Calculated properties

## nitrogen substituting for oxygen in amorphous indium gallium zinc oxide (In:Ga:Zn = 2:1:1), at an O site originally bonded to Ga at 1.84 Å, Zn at 1.86 Å, In at 2.14 Å
HSE06 (relaxed in HSE06) results
remark: a learned potential made the glass; not checked against measurements, and a related check on crystals missed; one site in one model
Ec − ε(-/0): 0.94 eV
ε(-/0) − Ev: 1.52 eV